YScTaNbO8 (P2) was studied in SevenNet-0 (machine-learned potential), where its formation energy equals -3.17 eV/atom.

Within DFT (LDA), Cs2CdHgCl6 (Fm-3m) is found to have a formation energy of -1.55 eV/atom.